Calculated properties

bimolecular gas-phase exchange BBr3 + Zn(C2H5)2 → BBr2CH2CH3 + Zn(C2H5)Br
functional: PBE0-D3(BJ)//ωB97X-D3(BJ)
remark: not checked against measurements
enthalpy barrier at 298 K with respect to the free reactants on the singlet potential energy surface: 2.8 kJ mol⁻¹

diamond cubic silicon, Hf_i center, charge +1, spin 3/2, about Td symmetry, nucleus: Si with 4 Si at 2.34 to 2.46 Å and 1 Hf at 2.80 Å, 2.8 Å from the atom with the most spin, mean of 6 alike
functional: DD-PBE0 on HSE06 geometries
net unpaired spin inside the atomic Voronoi polyhedron: 0.143 electrons